La2Sc (space group R32), La-site Sr (Sr_La) (next to 6 La and 6 Sc), 1 in 16 | GGA-PBEsol | density of states within about 0.4 eV of the Fermi energy 1.600 states/eV per atom
Sr8Pd5Au (space group I-4), Sr-site Ca (Ca_Sr) (next to 1 Au and 2 Pd), 1 in 16 | GGA-PBEsol | ΔE_sub -0.07 eV
Au8CuGe2 (space group C2/m), (010) surface, 10.6 Å film | HSE06 | density of states within about 0.2 eV of the Fermi energy 0.287 states/eV per atom
Al2AsBi (110) (space group I-42d), 8.5 Å film | LDA | EA 4.19 eV
CdHgZn2Se4 (space group P-42m) | HSE06 | theoretical max. energy gap near E_F 1.382 eV | theoretical E_gap (HOMO-LUMO) 1.382 eV
ZnInNO (010) (space group Pmc2_1), 5.8 Å film | TM (remark: doubtful: it includes the strain energy of another functional's geometry) | surface energy per unit area 0.69 J m-2
HfPd5Cu2 (space group C2/m), neutral Pd-on-Cu antisite (Pd_Cu), 32-atom cell, from the pure elements | GGA-PBEsol | energy of formation 0.40 eV
Zr2TiGa2 (100) (space group P4/mbm), 3.5 Å film | r2SCAN+D3(BJ)-ATM | total magnetic moment per atom 0.69 Bohr magnetons per atom
Zr2CoNi (space group P21/m), (100) surface, 9.8 Å film | PBEsol+DMFT | maximum dynamically screened moment of a d shell in the paramagnetic state 0.111 Bohr magnetons | largest equal-time local magnetic moment of any d shell 1.432 Bohr magnetons | QP mass enhancement 1.097
Y5Ir4In (110) (space group P4/mmm), 7.1 Å film | r²SCAN | mean nearest-neighbour distance 2.879 angstrom | distance between the top and bottom atomic planes of the slab 5.035 angstrom | shortest interatomic distance 2.756 angstrom
Sn3Si5C3Ge5 (space group Pm) | r2SCAN+SOC | density of states within about 0.4 eV of the Fermi energy 0.073 states/eV per atom
La2Au3GaAl4 (space group C222), Y substituting for La, 1 in 6 | r²SCAN | ΔE_sub 0.33 eV